| Formula | Space group | System | Functional | Remark | Result |
|---|---|---|---|---|---|
| CuPt-ordered GaAlAs2 | - | - | PBE+rVV10L | - | mean atomic volume 23.4 Å³/atom |
| PbZnO2 | P4mm | - | r²SCAN+rVV10 | doubtful | harmonic average of the effective mass of holes over crystal directions 0.826 mₑ |
| Zn3O2S | Imm2 | at a pressure of 6 GPa | PBE | - | mean atomic volume 13.8 Å³/atom |
| Cs2NaAuCl6 | I4/mmm | (110) in-plane biaxial strain of -1.2% | PBE+D3(BJ) | - | E_strain 1.083 meV atom⁻¹; average in-plane normal stress (+ tensile, − compressive) -0.484 GPa |
| Al4TeSeS2 | Pm | - | GW (G0W0 from PBE) | - | calculated minimum vertical band gap 2.516 eV |
| GeSi2O6 | C222 | (001) in-plane biaxial strain of +2.4% | HSE06@PBE | - | calculated energy gap 6.44 eV |
| CoNi2Si6 | Immm | (001) in-plane biaxial strain of -0.75% | PBEsol | - | distance from Ni to its farthest first-shell neighbor 2.327 angstrom; (001) out-of-plane strain 0.555 % |
| GeSi2N4 | R3m | - | MACE-MPA-0 (machine-learned potential) | - | mean atomic volume 9.0 Å³/atom |
| CaCu2O2 | I4_1/amd | - | PBE | - | mean atomic volume 13.6 Å³/atom |
| SiSSe | P3m1 | cell parameters taken from GeSSe | LDA | - | harmonic average of the effective mass of holes over crystal directions 0.460 mₑ |
| Al8C3Si3 | Cm | (001)-plane biaxial strain: +3%, cell clamped out of plane | PBEsol | - | average nearest-neighbor distance ⟨dNN⟩ 2.148 angstrom; minimum first-shell coordination distance d_min of Si 2.466 angstrom; distance from Si to its farthest first-shell neighbor 3.079 angstrom |
| In4P3As | Cm | (001) in-plane biaxial strain of +1% | PBEsol | doubtful: the gap is so narrow that the bands may be inverted | electron band mass 0.03 mₑ |
| BiRuFe2O6 | R3 | - | PBEsol | doubtful | mean atomic volume 11.3 Å³/atom |
| B2AsSb | P-4m2 | (001)-plane biaxial strain: +2%, cell clamped out of plane | PBE | - | average nearest-neighbor distance ⟨dNN⟩ 2.187 angstrom; minimum first-shell coordination distance d_min of Sb 2.269 angstrom; distance from Sb to its farthest first-shell neighbor 2.269 angstrom |
| Ta5Nb | P2/m | +2.4% uniaxial deformation along [001] | PBEsol | - | mean atomic volume 17.8 Å³/atom |
| TaNb2CN2 | Immm | - | PET-OMAD-S (machine-learned potential) | - | compression modulus 291 GPa |